Calculated properties

V_O near the orthorhombic Hf0.5Zr0.5O2(100)/amorphous SiO2 interface, 0.7 Å into the orthorhombic Hf0.5Zr0.5O2 from interface 1, total charge 0, reaction: the O vacancy + H2 → 2 H on its cations by DFT-r2SCAN (remark: one path at one site in one model; the start was held apart, and is no minimum; the H2 is bound to the site; a doubtful saddle; no saddle lies above both ends; more than one step, with one saddle converged; not checked against measurements) => E_a,fwd 0.00 eV
near-interface oxygen vacancy in a-Al2O3/a-InGaZnO4, 0.6 Å into the amorphous Al2O3 from interface 1, total charge +2, reaction: H in the O vacancy + H on a nearby anion → the vacancy + H2 by DFT-r2SCAN (remark: one path at one site in one model; not checked against measurements) => E_a,fwd 1.33 eV, activation energy of the reverse reaction 0.64 eV, reaction energy ΔE_r (E_FS − E_IS) 0.69 eV
a regular Si-O bond near the interface of amorphous SiO2 on amorphous InGaZnO4 (model 2), 0.8 Å into the amorphous SiO2 from interface 2, total charge 0, reaction: Si-O + H2 → Si-H + H-O by r2SCAN+rVV10 (remark: one path at one site in one model; more than one step, with one saddle converged; not checked against measurements) => E_a,fwd 1.77 eV, activation energy of the reverse reaction 0.29 eV
near-interface oxygen vacancy in a-Al2O3/a-In3GaZn2O8, 0.4 Å into the amorphous In3GaZn2O8 from interface 1, total charge +1, reaction: H in the O vacancy → the vacancy + H on a nearby anion by HISS (remark: one path at one site in one model; not checked against measurements) => E_a,fwd 1.91 eV, activation energy of the reverse reaction 1.79 eV, reaction energy ΔE_r (E_FS − E_IS) 0.11 eV
near-interface Si dangling bond with three Si back-bonds at HfO2/Si(001), 0.7 Å into the Si from interface 2, the lower (001) face of Si against HfO2, total charge 0, reaction: Si-H → bare Si + H in a nearby bond by DFT-r2SCAN (remark: one path at one site in one model; the same calculation in HSE06 missed its lab check) => E_a,fwd 1.82 eV
O₂Si-back-bonded Si dangling bond near the SiO2/Si(001) interface of model 2, 0.9 Å into the amorphous SiO2 from interface 1, total charge 0, reaction: Si-H + H2O → Si-OH + H2 by r2SCAN+rVV10 (remark: one path at one site in one model; not checked against measurements) => E_a,fwd 1.45 eV
C dangling bond (backed by three Si, a C adatom over a second-layer C) near the interface of nitrided SiO2 on the polar faces of 4H-SiC, 0.5 Å into the amorphous SiO2 from interface 1, the Si face, (0001), of 4H-SiC against nitrided SiO2, total charge 0, reaction: C• + H2 → C-H + H by RPBE (remark: one path at one site in one model; the same calculation in HSE06 missed its lab check) => E_a,fwd 0.35 eV, activation energy of the reverse reaction 0.27 eV, reaction energy ΔE_r (E_FS − E_IS) 0.09 eV
In dangling bond (back-bonded to two As and one O) near the HfO2/In-terminated InAs(001) interface, 0.3 Å into the InAs from interface 1, the upper cation-terminated (001) face of InAs against HfO2, total charge 0, reaction: In• + H2 → In-H + H by RPBE (remark: one path at one site in one model; the released atom ends up bonded, not free; an end point may not be fully relaxed; not checked against measurements) => E_a,fwd 1.35 eV
Ga dangling bond with two As and one O back-bond near the Al2O3/Ga-terminated GaAs(001) interface, 0.8 Å into the GaAs from interface 1, the upper cation-terminated (001) face of GaAs against Al2O3, total charge +1, reaction: Ga-H + H in a bond of the channel → bare Ga + H2 by DFT-HSE06 (remark: one path at one site in one model; the bonds that change differ from those named; the reactants have a lower arrangement; not checked against measurements) => E_a,fwd 0.95 eV, reaction energy ΔE_r (E_FS − E_IS) -0.18 eV
threefold-coordinated Ge atom with three O neighbors and a dangling bond in the vicinity of the nitrided-GeO2/Ge(001) interface, 5.1 Å into the amorphous GeO2 from interface 1, total charge 0, reaction: Ge• + H2 → Ge-H + H by RPBE (remark: one path at one site in one model; a doubtful saddle; no saddle lies above both ends; not checked against measurements) => E_a,fwd 1.21 eV
Si DB backed by three N atoms near the interface of Si3N4 with the polar faces of GaN, 5.1 Å into the amorphous Si3N4 from interface 2, the N face, (000-1), of GaN against Si3N4, total charge 0, reaction: among the atoms of Si-H + NH3, a step that breaks Si-H, Si-H and N-H and forms Si-H, Si-H and H-N by RPBE (remark: one path at one site in one model; a more direct path may be much lower; not checked against measurements) => E_a,fwd 1.96 eV, activation energy of the reverse reaction 1.96 eV
an O vacancy near the interface of amorphous HfO2 on amorphous In3GaZn2O8, 1.2 Å into the amorphous HfO2 from interface 2, total charge +2, reaction: H in the O vacancy + H on a nearby anion → the vacancy + H2 by DFT-r2SCAN (remark: one path at one site in one model; an end point may not be fully relaxed; may include a change elsewhere in the stack; the reactants have a lower arrangement; not checked against measurements) => E_a,fwd 0.55 eV, reaction energy ΔE_r (E_FS − E_IS) 0.12 eV
Ga dangling bond with two Sb and one O back-bond near the Al2O3/Ga-terminated GaSb(001) interface, 0.2 Å into the GaSb from interface 1, the upper cation-terminated (001) face of GaSb against Al2O3, total charge 0, reaction: Ga• + H2 → Ga-H + H by LC-ωPBE (remark: one path at one site in one model; the released atom ends up bonded, not free; not checked against measurements) => E_a,fwd 1.71 eV
N(Al)2(Ga) dangling-bond defect near the interfaces of Si3N4 with the polar faces of Al0.25Ga0.75N, 0.8 Å into the Al0.25Ga0.75N from interface 2, the N face, (000-1), of Al0.25Ga0.75N against Si3N4, total charge 0, reaction: N• + H2 → N-H + H by RPBE (remark: one path at one site in one model; the released atom ends up bonded, not free; the start is hardly a minimum; the H2 is bound to the site; no saddle lies above both ends; not checked against measurements) => E_a,fwd 0.00 eV
normal Si-O bond near the interface of a-HfO2 on a-SiO2, 1.3 Å into the amorphous SiO2 from interface 1, total charge 0, reaction: Si-O + H2O → Si-OH + H-O by DFT-HSE06 (remark: one path at one site in one model; not checked against measurements) => E_a,fwd 3.81 eV, activation energy of the reverse reaction 1.00 eV, reaction energy ΔE_r (E_FS − E_IS) 2.81 eV
an O vacancy near the interface of amorphous HfO2 on amorphous InGaZnO4, 2.6 Å into the amorphous InGaZnO4 from interface 2, total charge +1, reaction: H in the O vacancy → the vacancy + H on a nearby anion by DFT-r2SCAN (remark: one path at one site in one model; not checked against measurements) => E_a,fwd 1.62 eV, activation energy of the reverse reaction 1.42 eV, reaction energy ΔE_r (E_FS − E_IS) 0.19 eV
SiO2 on strained Si0.75Ge0.25(001), lattice-matched in-plane to Si, Si dangling bond (backed by two Si and one Ge, a centre of the Pb family) near the interface, 0.9 Å into the Si0.75Ge0.25 from interface 1, total charge -1, reaction: Si-H + H in a bond of the channel → bare Si + H2 by DFT-r2SCAN (remark: one path at one site in one model; the bonds that change differ from those named; the same calculation in HSE06 missed its lab check) => E_a,fwd 0.82 eV
near-interface Si dangling bond (back bonds: 2 N, 1 O) in Si4O5N2 on Si(001), 4.1 Å into the amorphous Si4O5N2 from interface 1, total charge 0, reaction: Si• + HF → Si-F + H by HISS (remark: one path at one site in one model; not checked against measurements) => E_a,fwd 2.21 eV, activation energy of the reverse reaction 1.81 eV, reaction energy ΔE_r (E_FS − E_IS) 0.40 eV
near-interface Si dangling-bond defect (two Ge neighbors, one Si neighbor) in HfO2/SiO2/strained Si0.75Ge0.25(001) (lattice-matched in plane to Si), 0.6 Å into the Si0.75Ge0.25 from interface 4, the lower (001) face of Si0.75Ge0.25 against SiO2, total charge 0, reaction: Si-H + HF → Si-F + H2 by r2SCAN+rVV10 (remark: one path at one site in one model; not checked against measurements) => E_a,fwd 1.64 eV
normal Zn-O bond near the interface of a-HfO2 on a-InGa3Zn2O8, 0.3 Å into the amorphous HfO2 from interface 1, total charge 0, reaction: Zn-O + H2 → Zn-H + H-O by HISS (remark: one path at one site in one model; the bonds that change differ from those named; an end point may not be fully relaxed; may include a change elsewhere in the stack; not checked against measurements) => E_a,fwd 0.12 eV
As dangling bond (backed by one Al, one Ga and one In) near the interface of Al2O3 on As-terminated In0.5Ga0.5As(001), 1.0 Å into the In0.5Ga0.5As from interface 2, the lower As-terminated (001) face of In0.5Ga0.5As against Al2O3, total charge 0, reaction: As• + NH3 → As-NH2 + H by DFT-r2SCAN (remark: one path at one site in one model; the bonds that change differ from those named; the released atom ends up bonded, not free; not checked against measurements) => E_a,fwd 0.97 eV, activation energy of the reverse reaction 1.34 eV, reaction energy ΔE_r (E_FS − E_IS) -0.37 eV
near-interface oxygen vacancy in a-Al2O3/a-SiO2, 1.2 Å into the amorphous Al2O3 from interface 1, total charge 0, reaction: the O vacancy + H2 → 2 H on its cations by RPBE (remark: one path at one site in one model; not checked against measurements) => E_a,fwd 0.47 eV, activation energy of the reverse reaction 2.66 eV, reaction energy ΔE_r (E_FS − E_IS) -2.19 eV
a Si dangling bond (backed by two Si and one O) near the interface of Al2O3 on Si(001), 0.6 Å into the Si from interface 1, the upper (001) face of Si against Al2O3, total charge 0, reaction: Si• + H2 → Si-H + H by HISS (remark: one path at one site in one model; the released atom ends up bonded, not free; may include a change elsewhere in the stack; the same calculation in HSE06 missed its lab check) => E_a,fwd 0.89 eV
near-interface Si dangling bond with three Si back-bonds at HfSiO4/Si(001), 0.5 Å into the Si from interface 2, the lower (001) face of Si against HfSiO4, total charge +1, reaction: Si-H + H on an anion → bare Si + H2 by DFT-HSE06 (remark: one path at one site in one model; the H2 is bound to the site; the reactants have a lower arrangement; this method missed its lab check) => E_a,fwd 1.20 eV, reaction energy ΔE_r (E_FS − E_IS) 1.14 eV